Simulation summary

[rev-vdW-DF2] reaction RhCl3* + H* → RhCl2* + HCl* on Si-terminated MnP-type RhSi(011) (axes b < a < c) precovered with 15.2 H per nm², slab cell with a surface area of 1.58 nm² (remark: the barrier may be too low, as DFT didn't follow the whole path; a lower path may have been missed): Rh-Cl distance in the transition state (breaking bond) = 3.16 Å, Cl-H distance in the transition state (forming bond) = 1.53 Å, magnitude of the transition state's imaginary frequency (rigid slab) = 495 cm-1, net Bader charge on the adsorbate in the transition state = -1.11 e, zero-point correction to the forward barrier = -0.11 eV